Simulation summary

Q: What does SevenNet-0 (machine-learned potential) give for Pb3Sn2S2Se3 (space group R3m, rhombohedral) (-1% biaxial strain parallel to (11-20))?
A: The volume per atom is 27.7 A^3/atom.

Q: What does WC give for AuAsTe4 (space group C2/m) (+1.5% uniaxial strain along [100])?
A: The volume per atom is 27.0 A^3/atom.

Q: What does GGA-PBEsol give for CeCoSi2 (space group Cmcm, orthorhombic)?
A: The volume per atom is 16.3 A^3/atom.

Q: What does r2SCAN+rVV10 give for K2SrPb2Se4 (space group C2/m)?
A: The volume per atom is 32.2 A^3/atom.